crystal & case & functional & remark & Cu 2p3/2 binding energy (referenced to the Fermi level, calibrated to one measured line) [eV] & ΔBE(Cu 2p3/2) vs. the substrate peak [eV] & initial-state contribution to the substrate-referenced copper 2p3/2 binding-energy shift [eV] & core-hole screening contribution to the Cu 2p3/2 BE shift relative to the substrate signal [eV] \\
\hline
bare Cu(111) & surface Cu atom (bonded to 9 Cu, and to P of the adsorbate; 0.1 Å above the adsorbate-free surface's top heavy atom) beside intact adsorbed PH3, coverage 1.14 per nm² & r²SCAN ΔSCF on r²SCAN+rVV10 geometries & its lab check passed, but had no case like this & 933.18 & 0.37 & 0.53 & -0.16 \\